Calculated properties

Q: What does transition-state theory on HSE06-D3(BJ)//r2SCAN+rVV10 give for the reaction C-H* + RuO4 → C-(RuO4·H)* at a full inhibitor layer of butyltrihydroxysilane (bound by Si(nBu)(OH)3 → SiC4H11O3* + H*; 2.8 per nm²), less one molecule per cell, on methylated a-SiO2 slab modeling SiOCH, bearing 2.8 Si-CH3 groups and 1.4 OH groups per nm² (at a gas pressure of 10 Pa, in a 1.45 nm² simulation cell) (remark: not checked against measurements; its electronic state is in doubt; one patch of a glass that a learned potential made; the slab may have a lower form; with estimated vibrations)?
A: The Arrhenius activation energy for reaction from the adsorbed state (250 °C) is 1.17 eV, the log10 of the rate constant from the adsorbed state in s⁻¹ at 250 °C is -0.7, the lg(k_rev/s⁻¹), T = 250 °C is -9.0 and the log10 of the reaction probability per surface collision at 250 °C is -9.2.

Q: What does transition-state theory on r2SCAN+rVV10 give for the reaction [C4H10O3P]H* + Hf(NEtMe)4 → [C4H10O3P]Hf(NEtMe)3* + HNEtMe (Hf(NEtMe)4 = tetrakis(ethylmethylamido)hafnium) at a full inhibitor layer of butylphosphonic acid (bound by BuPO3H2 → PC4H10O3* + ½ H2; 5.7 per nm²), less one molecule per cell, on clean ruthenium (0001) surface (at a gas pressure of 10 Pa, in a 1.57 nm² simulation cell) (remark: not checked against measurements; a higher saddle may lie on the way; from a constrained structure, not a true saddle; the reference layer relaxed to a lower form; with estimated vibrations)?
A: The Arrhenius activation energy for reaction from the adsorbed state (250 °C) is 1.80 eV, the log₁₀ of the Arrhenius prefactor for the surface reaction starting from the adsorbed state, in s⁻¹, at 250 °C is 9.7, the log10 of the rate constant from the adsorbed state in s⁻¹ at 250 °C is -7.6 and the log10 of the reaction probability per surface collision at 250 °C is -22.5.

Q: What does transition-state theory on r2SCAN+rVV10 give for the reaction [C2H3O2]* + HfI4 → I* + [C2H3O2]HfI3* at a full inhibitor layer of acetic acid (bound by AcOH → C2H3O2* + ½ H2; 6.7 per nm²) on clean copper (111) surface (at a gas pressure of 10 Pa, in a 1.48 nm² simulation cell) (remark: not checked against measurements; the top may be a constrained point on the way into the layer; with estimated vibrations)?
A: The Arrhenius activation energy for reaction from the adsorbed state (250 °C) is 0.20 eV, the log₁₀ of the Arrhenius prefactor for the surface reaction starting from the adsorbed state, in s⁻¹, at 250 °C is 13.8, the log10 of the rate constant from the adsorbed state in s⁻¹ at 250 °C is 11.9 and the lg(r_f / s⁻¹) per site, reverse reaction excluded, T = 250 °C is 0.8.

Q: What does transition-state theory on HSE06-D3(BJ)//r2SCAN+rVV10 give for the reaction RuCpEt(CO)2 → RuC9H10O2* (in which the surface's Si-N bond parts; RuCpEt(CO)2 = dicarbonyl(cyclopentadienyl)(ethyl)ruthenium) at a full inhibitor layer of acetic acid (bound by AcOH + NH2* → C2H3O2* + NH3; 4.3 per nm²) on amorphous Si3N4 film surface with NH2 and NH site densities of 4.3 and 4.3 nm⁻², respectively (at a gas pressure of 10 Pa, in a 1.16 nm² simulation cell) (remark: not checked against measurements; its edge-sharing tetrahedra may be unusually reactive; one patch of a glass that a learned potential made; the slab has a lower form; with estimated vibrations)?
A: The Arrhenius activation energy for reaction from the adsorbed state (250 °C) is 1.70 eV, the log10 of the rate constant from the adsorbed state in s⁻¹ at 250 °C is -6.1, the lg(k_rev/s⁻¹), T = 250 °C is -1.3 and the lg(r_f / s⁻¹) per site, reverse reaction excluded, T = 250 °C is -12.9.

Q: What does transition-state theory on ωB97M-V//r2SCAN+rVV10 give for the reaction O-H* + HfI4 → O-HfI3* + HI at a full inhibitor layer of butanethiol (bound by BuSH + OH* → C4H9S* + H2O; 3.3 per nm²), less one molecule per cell, on a-HfO2 (6.7 OH/nm²) (at a gas pressure of 10 Pa, in a 1.19 nm² simulation cell) (remark: not checked against measurements; an unconfirmed saddle; one patch of a glass that a learned potential made; with estimated vibrations)?
A: The Arrhenius activation energy for reaction from the adsorbed state (250 °C) is 0.83 eV, the log10 of the rate constant from the adsorbed state in s⁻¹ at 250 °C is 5.1, the lg(k_rev/s⁻¹), T = 250 °C is 11.5 and the log10 of the reaction probability per surface collision at 250 °C is 0.0.

Task: estimate the transition-state theory on optB88-vdW//r2SCAN+rVV10 result for the reaction pyrrole → C4H4N* + H* (by C-H scission, on the surface's metal atoms) on bare TiN(100) slab (at a gas pressure of 10 Pa, in a 1.16 nm² simulation cell) (remark: r2SCAN+rVV10 missed its lab check on sticking probabilities; with estimated vibrations).
Answer: Arrhenius activation energy for reaction from the adsorbed state (250 °C) 1.54 eV, log10 of the rate constant from the adsorbed state in s⁻¹ at 250 °C -2.1, lg(k_rev/s⁻¹), T = 250 °C 5.3 and log10 of the reaction probability per surface collision at 250 °C -11.8

Task: estimate the transition-state theory on r2SCAN+rVV10 result for the reaction HfCp2Me2 → Hf(C5H5)2Me* + Me* (HfCp2Me2 = bis(cyclopentadienyl)dimethylhafnium) at a full inhibitor layer of trimethoxy(propyl)silane (bound by Si(nPr)(OMe)3 → SiC5H13O2* + CH2O* + ½ H2; 2.0 per nm²) on bare W(110) (1.48 nm² cell, gas at 10 Pa) (remark: not checked against measurements; an unconfirmed saddle; the inhibitors move aside, over an unknown barrier; with estimated vibrations).
Answer: Arrhenius activation energy for reaction from the adsorbed state (250 °C) 1.57 eV, log₁₀ of the Arrhenius prefactor for the surface reaction starting from the adsorbed state, in s⁻¹, at 250 °C 10.0, log10 of the rate constant from the adsorbed state in s⁻¹ at 250 °C -5.1 and lg(r_f / s⁻¹) per site, reverse reaction excluded, T = 250 °C -12.1

Task: estimate the transition-state theory on rev-vdW-DF2//r2SCAN+rVV10 result for the reaction [CH3S]* + MoCl5 → Cl* + [CH3S]MoCl4 at a full inhibitor layer of methanethiol (bound by MeSH + OH* → CH3S* + H2O; 4.5 per nm²) on a-Al2O3 (7.2 OH/nm²) (at a gas pressure of 10 Pa, in a 1.11 nm² simulation cell) (remark: not checked against measurements; from a constrained structure, not a true saddle; one patch of a glass that a learned potential made; the products lie above the transition state; the slab has a lower form; with estimated vibrations).
Answer: Arrhenius activation energy for reaction from the adsorbed state (400 °C) 0.31 eV, log10 of the rate constant from the adsorbed state in s⁻¹ at 400 °C 10.9 and log10 of the reaction probability per surface collision at 400 °C 0.0

Task: estimate the transition-state theory on ωB97M-V//r2SCAN+rVV10 result for the reaction [C2H5O]* + Ru(tmm)(CO)3 → [C2H5O]Ru(tmm)(CO)2* + CO (Ru(tmm)(CO)3 = tricarbonyl(trimethylenemethane)ruthenium) at a full inhibitor layer of ethanol (bound by EtOH + OH* → C2H5O* + H2O; 4.1 per nm²) on a-TiO2 (4.1 OH/nm²) (at a gas pressure of 10 Pa, in a 1.46 nm² simulation cell) (remark: not checked against measurements; an unconfirmed saddle; one patch of a glass that a learned potential made; with estimated vibrations).
Answer: Arrhenius activation energy for reaction from the adsorbed state (250 °C) 1.54 eV, log10 of the rate constant from the adsorbed state in s⁻¹ at 250 °C -2.1, lg(k_rev/s⁻¹), T = 250 °C 8.4 and log10 of the reaction probability per surface collision at 250 °C -13.5

Task: estimate the transition-state theory on optB88-vdW//r2SCAN+rVV10 result for the reaction MoCl5 → MoCl4* + Cl* at a full inhibitor layer of butanethiol (bound by BuSH → C4H9S* + ½ H2; 5.9 per nm²) on clean molybdenum (110) surface (at a gas pressure of 10 Pa, in a 1.54 nm² simulation cell) (remark: not checked against measurements; each molecule is taken to wait as the bound ion; from a constrained structure, not a true saddle; the adsorbed precursor is ionized, so this holds only at about one per cell; the inhibitors move aside, over an unknown barrier; the top may be a constrained point on the way into the layer; with estimated vibrations).
Answer: Arrhenius activation energy for reaction from the adsorbed state (400 °C) 2.06 eV, log10 of the rate constant from the adsorbed state in s⁻¹ at 400 °C -3.1 and lg(r_f / s⁻¹) per site, reverse reaction excluded, T = 400 °C -5.5

Q: What does transition-state theory on optB88-vdW//r2SCAN+rVV10 give for the reaction OH* + BuPO3H2 → O2P(OH)Bu* + H2O (BuPO3H2 = butylphosphonic acid) on amorphous Ta2O5 with 4.7 OH per nm² (1.27 nm² cell, gas at 10 Pa) (remark: r2SCAN+rVV10 missed its lab check on sticking probabilities; a higher saddle may lie on the way; a lower path may exist; one patch of a glass that a learned potential made; the slab has a lower form; with estimated vibrations)?
A: The Arrhenius activation energy for reaction from the adsorbed state (250 °C) is 0.16 eV, the log10 of the rate constant from the adsorbed state in s⁻¹ at 250 °C is 12.0, the lg(k_rev/s⁻¹), T = 250 °C is 12.4 and the log10 of the reaction probability per surface collision at 250 °C is 0.0.